Simulation summary

wurtzite-phase ZnO(0001) hydroxylated to a coverage of 5.6 bridge-bonded OH per nm², reaction O-H* + HfCl4 → O-HfCl3* + HCl at a full inhibitor layer of aniline (bound by aniline + OH* → C6H6N* + H2O; 4.9 per nm²), less one molecule per cell,, 1.44 nm² surface unit cell
functional: r2SCAN+rVV10
remark: not checked against measurements; other bonds change too; the polar slab has an unscreened field; the reference layer relaxed to a lower form
ΔE, separated reactants → separated products: 0.59 eV

non-crystalline SiO2 with 4.1 surface OH groups per square nanometer, reaction O-H* + NiCp2 → O-Ni(C5H5)* + CpH (NiCp2 = bis(cyclopentadienyl)nickel), 1.45 nm² surface unit cell
functional: r2SCAN+rVV10
remark: not checked against measurements; one patch of a glass that a learned potential made; the reference surface relaxed to a lower form; the slab has a lower form
ΔE_r for forming the adsorbed products from the non-interacting reactants: -0.33 eV
ΔE, separated reactants → separated products: 0.47 eV
reaction energy from the separated reactants to the separated products, with the surface annealed: 0.27 eV
desorption energy of the gaseous by-product: 0.80 eV

O-precovered Ru(0001) (θ = 0.25 ML, hcp hollows, 2×2 structure), reaction [C4H9S]* + MoO2Cl2 → Cl* + [C4H9S]MoO2Cl at a full inhibitor layer of butanethiol (bound by BuSH → C4H9S* + ½ H2; 5.7 per nm²), less one molecule per cell,, 10 Pa gas pressure, 1.76 nm² cell
functional: transition-state theory on r2SCAN+rVV10
remark: not checked against measurements; the reference layer relaxed to a lower form; with estimated vibrations
Arrhenius activation energy for desorption of the gaseous product at 400 °C: 1.64 eV
log10(ν_des / s⁻¹) of the gaseous product at 400 °C: 18.8
log10 of the desorption rate constant of the gaseous product in s⁻¹ at 400 °C: 6.6

a-HfO2 with 6.7 F/nm², reaction F* + HfCp(NMe2)3 → NMe2* + Hf(C5H5)F(NMe2)2 (HfCp(NMe2)3 = (cyclopentadienyl)tris(dimethylamido)hafnium), 1.19 nm² surface unit cell
functional: HSE06-D3(BJ)//r2SCAN+rVV10
remark: r2SCAN+rVV10 missed its lab check on barriers; one patch of a glass that a learned potential made; the saddle may be that of another motion; the slab has a lower form
energy barrier with respect to the adsorbed state: 1.12 eV
transition-state level, with the zero of energy at the separated reactants: -1.32 eV

non-crystalline Al2O3 with 7.2 surface OH groups per square nanometer, reaction GeCl4 → GeCl3* + Cl* (with one of the surface's OH pulled off it and onto the Ge, so that the unit has no bond to the surface), 10 Pa gas pressure, 1.11 nm² cell
functional: transition-state theory on HSE06-D3(BJ)//r2SCAN+rVV10
remark: r2SCAN+rVV10 missed its lab check on sticking probabilities; a lower path may exist; a product has no bond to the surface, and might desorb; includes a surface proton's move; one patch of a glass that a learned potential made; the product can fall back, so it assumes a further step that takes 1 s; the saddle may be that of another motion; the slab has a lower form; with estimated vibrations
log10 of the site-normalized net reaction rate in s⁻¹ at 150 °C, with competing channels neglected: -0.2
log10 of the site-normalized net reaction rate in s⁻¹ at 250 °C, with competing channels neglected: -2.4
log10 of the site-normalized net reaction rate in s⁻¹ at 350 °C, with competing channels neglected: -4.2
log10 of the site-normalized net reaction rate in s⁻¹ at 450 °C, with competing channels neglected: -5.5

bare WC(0001), ending in W, reaction HfCl4 → HfCl3* + Cl* at a full inhibitor layer of aniline (bound by aniline → C6H6N* + ½ H2; 3.4 per nm²), 0.88 nm² cell, gas at 10 Pa
functional: transition-state theory on r2SCAN+rVV10
remark: not checked against measurements; the inhibitors move aside, over an unknown barrier; the layer has a lower form; with estimated vibrations
log10 of the site-normalized net reaction rate in s⁻¹ at 150 °C, with competing channels neglected: -4.0
log10 of the site-normalized net reaction rate in s⁻¹ at 250 °C, with competing channels neglected: -3.4
log10 of the site-normalized net reaction rate in s⁻¹ at 350 °C, with competing channels neglected: -2.9

amorphous WO3 with 4.1 OH per nm² (a model of tungsten's native oxide), reaction C5H13O2Si* + H2 → C5H14O2Si + H* at a full inhibitor layer of trimethoxy(propyl)silane (bound by Si(nPr)(OMe)3 + H* → SiC5H13O2* + CH4O; 2.0 per nm²), 1.46 nm² cell
functional: r2SCAN+rVV10
remark: this method missed its lab check on layers' densities and losses; one patch of a glass that a learned potential made
ΔE_r for forming the adsorbed products from the non-interacting reactants: 1.17 eV
ΔE, separated reactants → separated products: 2.08 eV
desorption energy of the gaseous by-product: 0.90 eV

Cu(111) (clean surface), reaction C3H4F3S* → C3H4F3* + S* at a full inhibitor layer of CF3C2H4SH (bound by CF3C2H4SH → C3H4SF3* + ½ H2; 6.1 per nm²), 1.48 nm² surface unit cell
functional: transition-state theory on rev-vdW-DF2//r2SCAN+rVV10
remark: r2SCAN+rVV10 missed its lab check on layers' densities and losses; a structure isn't fully relaxed; the products may lie far above their lowest places; with estimated vibrations
log10 of the backward rate constant (s⁻¹) at 250 °C: 11.2

0.50 ML O/W(110) in the (2×1) phase (3-fold hollow sites), reaction Hf(NMe2)4 → C8H23HfN4* + H* (by C-H scission, on the surface's metal atoms; Hf(NMe2)4 = tetrakis(dimethylamido)hafnium) at a full inhibitor layer of butanethiol (bound by BuSH → C4H9S* + ½ H2; 5.3 per nm²), less one molecule per cell,, 1.70 nm² surface unit cell
functional: r2SCAN+rVV10
remark: the reference layer relaxed to a lower form
transition-state C–H distance (reacting atoms): 1.83 Å
transition-state H–W distance (reacting atoms): 1.93 Å
transition-state C–W distance (reacting atoms): 3.50 Å

bare TiN(100), reaction Ru(EtCp)(NC4H4) → Ru(EtCp)* + NC4H4* (Ru(EtCp)(NC4H4) = (ethylcyclopentadienyl)(pyrrolyl)ruthenium) at a full inhibitor layer of butanethiol (bound by BuSH → C4H9S* + ½ H2; 5.6 per nm²), 1.78 nm² cell, gas at 10 Pa
functional: transition-state theory on r2SCAN+rVV10
remark: not checked against measurements; from a constrained structure, not a true saddle; its electronic state is in doubt; the inhibitors move aside, over an unknown barrier; the reference layer relaxed to a lower form; with estimated vibrations
log10 A (s⁻¹), reaction from the adsorbed state, 250 °C: 12.9
log10 k_fwd (k_fwd in s⁻¹, adsorbed reactant) at 250 °C: -54.2

0.50 ML O/Mo(110) in the (2×1) phase (3-fold hollow sites), reaction RuCp2 → Ru(C5H5)* + C5H5* (RuCp2 = bis(cyclopentadienyl)ruthenium), 10 Pa gas pressure, 1.12 nm² cell
functional: transition-state theory on optB88-vdW//r2SCAN+rVV10
remark: r2SCAN+rVV10 missed its lab check on sticking probabilities; a higher saddle may lie on the way; with estimated vibrations
log10 k_fwd (k_fwd in s⁻¹, adsorbed reactant) at 250 °C: 2.3

(0001) surface of wurtzite CoO bearing 5.7 bridging OH groups per square nanometre, representing cobalt native oxide, reaction [C4H9O3P]H* + HfCl4 → [C4H9O3P]HfCl3* + HCl at a full inhibitor layer of butylphosphonic acid (bound by BuPO3H2 → PC4H10O3* + H*; 2.8 per nm²), 1.40 nm² surface unit cell
functional: optB88-vdW//r2SCAN+rVV10
remark: not checked against measurements; a chelated product may be lower; this method nearly closes the oxide's gap
ΔE_r for forming the adsorbed products from the non-interacting reactants: -1.82 eV
ΔE, separated reactants → separated products: -1.29 eV

disordered RuO2 layer on Ru(0001), with 3.8 OH per nm² (a model of ruthenium's native oxide), carrying the product of O-H* + Ru(tmm)(CO)3 → O-Ru(CO)3(tmm·H)*, reaction Ru(CO)3(tmm·H)* + H2 → RuH(CO)3(tmm·H)* + H* (with that H on an atom that held the fragment), 10 Pa gas pressure, 1.57 nm² cell
functional: transition-state theory on r2SCAN+rVV10
remark: not checked against measurements; one patch of a glass that a learned potential made; the product can fall back, so it assumes a further step that takes 1 s; the reference surface relaxed to a lower form; with estimated vibrations
log10 of the site-normalized net reaction rate in s⁻¹ at 150 °C, with competing channels neglected: -16.4
log10 of the site-normalized net reaction rate in s⁻¹ at 250 °C, with competing channels neglected: -15.3
log10 of the site-normalized net reaction rate in s⁻¹ at 350 °C, with competing channels neglected: -14.7
log10 of the site-normalized net reaction rate in s⁻¹ at 450 °C, with competing channels neglected: -14.2

Rh(111) (clean surface), tricarbonyl(trimethylenemethane)ruthenium adsorbed on a full inhibitor layer of (dimethylamino)trimethylsilane (bound by SiMe3(NMe2) → SiC5H14N* + ½ H2; 2.0 per nm²), 0.99 nm² surface unit cell
functional: optB88-vdW//r2SCAN+rVV10
remark: not checked against measurements; its electronic state is in doubt; r2SCAN+rVV10's magnetism here may be an artefact
E_ads of the molecule (negative = bound): -0.92 eV

pristine Mo(110) compared to a-SiO2 with a surface OH density of 4.1 per nm², initial uptake of bis(cyclopentadienyl)cobalt with no inhibitor, precursor pressure of 10 Pa
functional: transition-state theory on r2SCAN+rVV10 (no better than guessing on published processes)
remark: this method missed its lab check on sticking probabilities; first steps on ideal surfaces, not a film's selectivity; one patch of a glass that a learned potential made; the slab has a lower form; this approach missed its lab check on selectivity; uptake on Mo(110) may be too high
log10 of the relative uptake rate on Mo(110) versus SiO2 at 150 °C: 5.8
log10 of the relative uptake rate on Mo(110) versus SiO2 at 250 °C: 5.3
log10 of the relative uptake rate on Mo(110) versus SiO2 at 350 °C: 5.2

a-MoO3 with 4.1 OH/nm² (Mo native oxide model), reaction Hf(NMe2)4 → Hf(NMe2)3* + NMe2* (Hf(NMe2)4 = tetrakis(dimethylamido)hafnium) at a full inhibitor layer of pyridine (bound by pyridine → C5H4N* + H*; 2.0 per nm²), 10 Pa gas pressure, 1.46 nm² cell
functional: transition-state theory on optB88-vdW//r2SCAN+rVV10
remark: not checked against measurements; a structure isn't fully relaxed; a surface atom is drawn up, over an unknown barrier; from a constrained structure, not a true saddle; its electronic state is in doubt; one patch of a glass that a learned potential made; the product can fall back, so it assumes a further step that takes 1 s; with estimated vibrations
log10 of the site-normalized net reaction rate in s⁻¹ at 250 °C, with competing channels neglected: 2.3
log10 of the site-normalized net reaction rate in s⁻¹ at 350 °C, with competing channels neglected: -0.6

Pt(111) (clean surface), tricarbonyl(trimethylenemethane)ruthenium adsorbed on a full inhibitor layer of butylphosphonic acid (bound by BuPO3H2 → PC4H10O3* + ½ H2; 4.8 per nm²), less one molecule per cell,, 1.67 nm² surface unit cell
functional: transition-state theory on r2SCAN+rVV10
remark: not checked against measurements; the reference layer relaxed to a lower form; with estimated vibrations
Arrhenius activation energy E_a,des for desorption of the intact molecule, T = 250 °C: 0.65 eV
log10 of the pre-exponential factor for molecular desorption in s⁻¹ at 250 °C: 17.6
base-10 logarithm of the rate constant for desorption of the intact molecule in s⁻¹ at 150 °C: 9.7
base-10 logarithm of the rate constant for desorption of the intact molecule in s⁻¹ at 250 °C: 11.3
base-10 logarithm of the rate constant for desorption of the intact molecule in s⁻¹ at 350 °C: 12.3

non-crystalline InGaZnO4 with 6.9 surface OH groups per square nanometer, reaction O-H* + Hf(MeCp)2Me(OMe) → O-Hf(MeCp)2(OMe)* + CH4 (Hf(MeCp)2Me(OMe) = methoxo(methyl)bis(methylcyclopentadienyl)hafnium), 10 Pa gas pressure, 1.16 nm² cell
functional: transition-state theory on optB88-vdW//r2SCAN+rVV10
remark: r2SCAN+rVV10 missed its lab check on sticking probabilities; one patch of a glass that a learned potential made; the slab has a lower form
log10 k_fwd (k_fwd in s⁻¹, adsorbed reactant) at 250 °C: 8.3

AlN(0001) with every outermost Al atom capped by NH2 or NH3 in a 3:1 ratio, after MoO2Br2 reacts at N-H* to give N-MoO2Br* and HBr, reaction MoO2Br* + H2 → MoHO2* + HBr, 1.00 nm² surface unit cell
functional: r2SCAN+rVV10
remark: not checked against measurements; the adsorbed by-product has given its proton to another atom; the polar slab has an unscreened field; the precursor's own reaction is doubtful
ΔE_r for forming the adsorbed products from the non-interacting reactants: 1.05 eV
desorption energy of the gaseous by-product: 0.48 eV

β-Si3N4(0001) with 6.0 OH/nm² and 6.0 NH/nm², MoCl5 adsorbed on a full inhibitor layer of bis(dimethylamino)dimethylsilane (bound by SiMe2(NMe2)2 + H* → SiC4H12N* + C2H7N; 2.0 per nm²), 1.50 nm² surface unit cell
functional: transition-state theory on optB88-vdW//r2SCAN+rVV10
remark: not checked against measurements; the slab has a lower form; with estimated vibrations
Arrhenius activation energy E_a,des for desorption of the intact molecule, T = 400 °C: 0.64 eV
base-10 logarithm of the rate constant for desorption of the intact molecule in s⁻¹ at 250 °C: 10.3
base-10 logarithm of the rate constant for desorption of the intact molecule in s⁻¹ at 400 °C: 11.8
base-10 logarithm of the rate constant for desorption of the intact molecule in s⁻¹ at 550 °C: 12.6

Cu2O(100) with 5.6 bridging OH per nm² (a model of copper's native oxide), carrying the product of O-H* + CoCp2 → O-Co(C5H5)* + CpH, reaction Co(C5H5)* + H2 → CoH* + CpH, 10 Pa gas pressure, 1.43 nm² cell
functional: transition-state theory on rev-vdW-DF2//r2SCAN+rVV10
remark: not checked against measurements; a spin crossing wasn't calculated; the precursor's own reaction is doubtful
log10 of the backward rate constant (s⁻¹) at 250 °C: 8.9
log10 of the reaction probability per impingement at T = 250 °C: -13.8